the reaction H2* → 2 H* on Ru(0001) precovered with 11.8 F per nm², 1.02 nm² cell; r2SCAN+rVV10//rev-vdW-DF2 (remark: the same calculation in rev-vdW-DF2 missed its lab check on clean surfaces' barriers; it binds differently on the clean surface); ΔΔE_TS (covered − clean, each vs. gas phase) 0.97 eV
the reaction Mo(CH2CHCH2)Cp(CO)2* → Mo(CH2CCH2)Cp(CO)2* + H* on Mo(321) precovered with 10.8 NH per nm², 1.67 nm² cell; rev-vdW-DF2 (remark: this method missed its lab check on clean surfaces' barriers; the clean surface was searched harder than the layer; it binds differently on the clean surface); ΔΔE_TS (covered − clean, each vs. gas phase) 5.34 eV
reaction H2O2* → 2 OH* on Ir(111) precovered with 2.5 Me-amd per nm², 1.61 nm² cell, Me-amd: N,N'-dimethylacetamidinate; optB88-vdW//rev-vdW-DF2 (remark: the same calculation in rev-vdW-DF2 missed its lab check on clean surfaces' barriers; it binds differently on the clean surface; the clean surface's cell may differ in width); ΔΔE_TS (covered − clean, each vs. gas phase) -0.19 eV
elementary step CH3OH* → CH2OH* + H* on F-covered Rh(111) with 11.9 preadsorbed F atoms per nm², 1.01 nm² surface supercell; optB88-vdW//rev-vdW-DF2 (remark: the same calculation in rev-vdW-DF2 missed its lab check on clean surfaces' barriers; the barrier may be too high, as the path starts above the reactants' lowest state; only an estimate, as no saddle converged; it binds differently on the clean surface); ΔΔE_TS (covered − clean, each vs. gas phase) 0.05 eV